First-principles data

| Formula | Symmetry | Case | Functional | Result | experiment |
|---|---|---|---|---|---|
| orthorhombic GaN (gallium nitride) | Cmc21 | Mg(Ga) center, doped at 1 in 16, biaxially strained by -1.2% in the (11-20) plane | PBEsol | calculated largest gap near EF 2.043 eV; calculated HOMO-LUMO energy gap ΔEHL 0.000 eV | undoped GaN (cubic): band gap = 3.28 eV (direct, extrapolated to 0 K) |
| monoclinic SnHfO4 | P21/m | (001) surface, slab thickness = 13.6 Å | PBEsol | valence band maximum below the vacuum level 6.80 eV | - |
| rhombohedral GeSb2Se2Te2 | R3m | Mn(Sb) center (next to 6 Se), 1 of 8 replaced | rev-vdW-DF2 | substitution energy -0.02 eV | - |
| orthorhombic NiRuSi2 | Pmn21 | - | PBE | compression modulus 195 GPa | - |
| rock-salt AgCl | Fm-3m | (110) surface, 3.8 Å film | r²SCAN+rVV10 | valence band maximum below the vacuum level 6.26 eV | AgCl (Fm-3m): ionisation energy = 7.55 eV (UPS) |
| ilmenite-type LiNbO3 | R-3 | (0001) surface, 4.7 Å film | PBE | valence band maximum below the vacuum level 6.80 eV | - |
| cubic InBTeF4 | F-43m | - | PW91 | density of states within about 0.4 eV of the Fermi energy 0.171 states/eV per atom | - |
| tetragonal Th2SiGeO8 | I-4m2 | - | PBEsol | orientationally averaged electronic relative permittivity εr,∞ 3.906; polarization-averaged long-wavelength refractive index 1.976; birefringence Δn (ne − no) 0.069 | - |
| orthorhombic zinc silicon nitride | - | (100) surface, slab thickness = 7.9 Å | PBE+D3(BJ) | valence band maximum below the vacuum level 5.56 eV | - |
| tetragonal Cd6Ca2SiGe | P4mm | - | PET-MAD-S 1.6 (machine-learned potential) | Voigt–Reuss–Hill shear modulus 16.84 GPa; E_VRH 45.48 GPa; ω_max(Γ) of the simulation cell 295.0 cm^-1 | - |
| orthorhombic W3TaSi8 | Fmmm | Ga(Si) center (next to 5 Si and 5 W), 1 of 16 replaced | PBE | substitution energy 0.68 eV | - |
| monoclinic GeSi5 | P2/m | N(Ge) center, 1 of 4 replaced | PBEsol | cell length a 6.596 Å; b 3.799 Å; unit cell dimension c 9.262 Å; ⟨dNN⟩ (dopant site, 4-fold coordination) 2.047 Å; relative change in volume per atom -5.331 % | - |